Calculations on orthorhombic MnCoSi (Pnma, #62) (+3% biaxial strain in the (001) plane) with r2SCAN meta-GGA yield a density of electronic states g(E) within roughly 0.4 eV on either side of the Fermi level of 0.294 states/eV per atom, a spin polarisation of the electronic states near the Fermi level of -4.47 % and a largest atomic spin magnetic moment of 3.511 μB. Experiment gives unstrained MnCoSi (TiNiSi type, Pnma) an ordered moment of 2.6 μB (for Mn).
Calculations on Ta7Co6 (R-3m, #166) (+3% uniaxial strain along [0001], other dimensions held) with r2SCAN meta-GGA yield a density of electronic states g(E) within roughly 0.4 eV on either side of the Fermi level of 1.061 states/eV per atom and a uniaxial stress (tension positive) of 11.56 GPa.
Calculations on Nb8Sn3AuC4 (Imm2, #44) (at 6 GPa) with r2SCAN meta-GGA yield a density of electronic states g(E) within roughly 0.4 eV on either side of the Fermi level of 0.473 states/eV per atom.
Calculations on Fe3Au8 (C2/m) with HSE06 hybrid DFT yield a density of electronic states g(E) within roughly 0.4 eV on either side of the Fermi level of 0.255 states/eV per atom, a spin polarisation of the electronic states near the Fermi level of -13.97 % and a largest atomic spin magnetic moment of 3.632 μB.
With WC, we obtain for SnTe2 (Fd-3m, #227) a density of electronic states g(E) within roughly 0.4 eV on either side of the Fermi level of 0.675 states/eV per atom.
With r2SCAN+D3(BJ), we obtain for Mo3VS7Te (Pm, #6) a density of electronic states g(E) within roughly 0.4 eV on either side of the Fermi level of 0.340 states/eV per atom.
Calculations on TaAg6Al5 (Cmmm) (on the lattice of TaRu6Al5) with GGA-PBEsol yield a density of electronic states g(E) within roughly 0.4 eV on either side of the Fermi level of 0.397 states/eV per atom.
With OFR2, we obtain for P (Cmme, #67) a density of electronic states g(E) within roughly 0.4 eV on either side of the Fermi level of 0.468 states/eV per atom.
Calculations on Zr4Ag3Pd5Sn4 (P-43m, #215) with GGA-PBEsol yield a density of electronic states g(E) within roughly 0.4 eV on either side of the Fermi level of 0.349 states/eV per atom.
Calculations on Ta2Pt2GeSi (Pmc21, #26) (on the lattice of Ta2Ni2GeSi) with r2SCAN+rVV10 yield a density of electronic states g(E) within roughly 0.4 eV on either side of the Fermi level of 0.432 states/eV per atom.
Calculations on Ta8Ni3Pt (P422) with r2SCAN-L yield a density of electronic states g(E) within roughly 0.4 eV on either side of the Fermi level of 0.862 states/eV per atom.
With GGA-PBEsol, we obtain for FeCo3Ni3 (P63/m, #176) (-2.4% biaxial strain in the (0001) plane) a density of electronic states g(E) within roughly 0.4 eV on either side of the Fermi level of 0.818 states/eV per atom, a spin polarisation of the electronic states near the Fermi level of -45.66 %, a largest atomic spin magnetic moment of 2.559 μB, an E_strained − E_unstrained of 20.72 meV/atom and an avg. in-plane stress (+ = tension) of -13.81 GPa.
Calculations on Ca2BiI (P4/mmm, #123) (P2/m order with 67% unlike pairs) with GGA-PBEsol yield a density of electronic states g(E) within roughly 0.4 eV on either side of the Fermi level of 0.151 states/eV per atom and a relative energy vs. R-3m ordering of 43.71 meV/atom.
With HSE06 hybrid DFT, we obtain for MnFeCd (Pnma, #62) a density of electronic states g(E) within roughly 0.4 eV on either side of the Fermi level of 0.301 states/eV per atom, a spin polarisation of the electronic states near the Fermi level of -19.41 % and a largest atomic spin magnetic moment of 4.327 μB.
Calculations on gamma-Ti3O5 with r2SCAN meta-GGA yield a density of electronic states g(E) within roughly 0.4 eV on either side of the Fermi level of 0.680 states/eV per atom.
With WC, we obtain for SrCaNb2O6 (Pmn21, #31) a density of electronic states g(E) within roughly 0.4 eV on either side of the Fermi level of 0.296 states/eV per atom.
Calculations on Ta3TiMn8Al4 (Pm-3m, #221) with PBEsol+SOC yield a density of electronic states g(E) within roughly 0.4 eV on either side of the Fermi level of 0.757 states/eV per atom, a largest atomic spin magnetic moment of 1.282 μB and a largest orbital moment magnitude on any atom of 0.028 μB.
With GGA-PBEsol, we obtain for Ta2VCo3 (P63/mmc, #194) a density of electronic states g(E) within roughly 0.4 eV on either side of the Fermi level of 1.158 states/eV per atom.
With r2SCAN meta-GGA, we obtain for NbMnAl (P63/mmc, #194) (spins ferromagnetic) a density of electronic states g(E) within roughly 0.4 eV on either side of the Fermi level of 0.549 states/eV per atom, a spin polarisation of the electronic states near the Fermi level of 7.93 % and a largest atomic spin magnetic moment of 3.457 μB.
Calculations on Ta8Nb2Pd (C2/m, #12) with GGA-PBEsol yield a density of electronic states g(E) within roughly 0.4 eV on either side of the Fermi level of 0.949 states/eV per atom.
Calculations on VPtS3Se (P3m1, #156) (spins alternating (10-10) planes) with rev-vdW-DF2 yield a density of electronic states g(E) within roughly 0.4 eV on either side of the Fermi level of 0.487 states/eV per atom, a largest atomic spin magnetic moment of 0.838 μB and an energy relative to the ferromagnetically initialized configuration of 57.13 meV per V atom.
With HSE06 hybrid DFT, we obtain for V3AlN2 (P63/mmc, #194) a density of electronic states g(E) within roughly 0.4 eV on either side of the Fermi level of 0.616 states/eV per atom.
With AM05, we obtain for NbCoGe (Pnma) a density of electronic states g(E) within roughly 0.4 eV on either side of the Fermi level of 0.625 states/eV per atom.
With GGA-PBEsol, we obtain for FePt3Ni8 (P2/m, #10) (+3% biaxial strain in the (100) plane, other dimensions held) a density of electronic states g(E) within roughly 0.4 eV on either side of the Fermi level of 1.368 states/eV per atom, a spin polarisation of the electronic states near the Fermi level of -51.86 %, a largest atomic spin magnetic moment of 2.981 μB and an avg. in-plane stress (+ = tension) of 13.59 GPa.